Calculated properties

crystal & space group & case & theory & remark & result \\
\hline
Na6CoSe4 & P63mc & (11-20) surface, ending in Na (out of NaSe) over Se (out of NaSe) and Na & r2SCAN & - & tensile surface stress averaged over directions -0.1 N/m \\
SrSi2B2O8 & Pnma & (001) surface, ending in 2 Si over 3 O, from the bulk band edges & HSE06 & - & electron affinity 1.29 eV \\
ScAlO3 perovskite & Pnma & Sc on Al's site, in the growth that favours it most & r²SCAN with HSE06 band edges & - & formation energy with Fermi level at valence band top (charge 0) 1.32 eV; formation energy with Fermi level at valence band top (charge -1) 7.22 eV; formation energy with Fermi level at valence band top (charge -2) 13.47 eV \\
melilite-type Ba2MgSi2O7 & - & substitutional Al on the Mg site, in the growth that favours it most & r²SCAN with HSE06 band edges & - & formation energy with Fermi level in mid gap -1.09 eV \\
NaPr2IrO6 & P21/c & (010) surface, ending in O over O and Pr & r2SCAN & 4f levels left out & tensile surface stress averaged over directions 0.8 N/m \\
Bi5Fe2O12 & No. 12 & neutral Bi vacancy, site 4i at 0.31 0 0.15, Bi-rich & r²SCAN+U & Another defect let the crystal relax to a form that is 2 meV per atom lower, so the crystal is unstable at 0 K & defect formation energy 5.13 eV \\
Ni2P2Se3S3 & No. 1 & (112) surface, S (out of PS) termination above Se, Ni, P (out of PS) and Se, from the bulk band edges & HSE06 & - & ionization potential 6.48 eV \\
Ba2Cu2O3 & C2/m & neutral Cu vacancy, Cu-rich & r2SCAN & - & unrelaxed formation energy 2.02 eV; change of net moment 1 μB \\
CsTmS2 & No. 166 & Cs interstitial, in the growth that favours it most & r²SCAN+rVV10 with HSE06 band edges & - & formation energy with Fermi level in mid gap 2.53 eV \\
AgBSe2 & No. 122 & Se on the B site, in the growth that favours it most & r²SCAN with HSE06 band edges & further charges may be stable & formation energy with Fermi level at valence band top (charge 0) 1.70 eV; formation energy with Fermi level at valence band top (charge -1) 2.54 eV; formation energy with Fermi level at valence band top (charge -2) 4.18 eV; formation energy with Fermi level at valence band top (charge -3) 6.19 eV \\
tetragonal CaTiO3 & No. 140 & (001) surface, CaO termination above TiO2, from the bulk band edges & HSE06 & - & electron affinity 1.12 eV \\
Fe2BP3O12 & P63/m & - & r²SCAN+U & - & energy of formation -2.33 eV per atom \\
Cu2O3 & No. 43 & O interstitial & r²SCAN with HSE06 band edges & - & zero phonon line (electron capture at charge +1) 1.08 eV; relaxation energy (electron capture at charge +1) 0.97 eV; mean phonon energy (electron capture at charge +1) 25 meV; lower bound on the Huang Rhys factor (electron capture at charge +1) 39.1; classical barrier to nonradiative capture (electron capture at charge +1) 0.00 eV \\
MgRh6Al5 & Immm & (011) surface, ending in Mg over Rh and, on the other side, ending in Rh over Al, Rh, Al and Rh & r2SCAN & - & mean surface energy 2.44 J/m²; mean tensile surface stress averaged over directions 2.3 N/m \\
LiGeBO4 & No. 82 & substitutional Mg on the Li site & r²SCAN with HSE06 band edges & - & transition level above valence band (+1/-1) 5.29 eV; transition level below conduction band (+1/-1) 1.50 eV \\
theta-Al2O3 & C2/m & F on O's site next to N on O's site & r2SCAN & - & binding energy (positive if they attract) (F_O(+1) + N_O(+1) → F_O–N_O(+2)) -0.48 eV; binding energy (positive if they attract) (F_O(+1) + N_O(0) → F_O–N_O(+1)) 0.07 eV; binding energy (positive if they attract) (F_O(+1) + N_O(-1) → F_O–N_O(0)) 0.88 eV; binding energy (positive if they attract) (F_O(-1) + N_O(-1) → F_O–N_O(-2)) 0.11 eV \\